r2SCAN, for the best-conducting or the mean polarisation run on Cu2In3Sn in Fmm2, #42 finished: energy of the lowest plasmon for the best-conducting or the mean polarisation = 12.31 eV
DFT (r2SCAN) run on Li3Ba2NbN4 in C2/c, #15 finished: magnetic moment = 0.00 μB/atom